* Al at the Σ11 (332)[1-10] STGB in fcc Cu, 0.83 solute atoms per nm²: DFT (r2SCAN) (remark: this method missed its lab check) segregation energy at the most stable site, relative to the most stable site in bulk Cu (negative = bound) -0.12 eV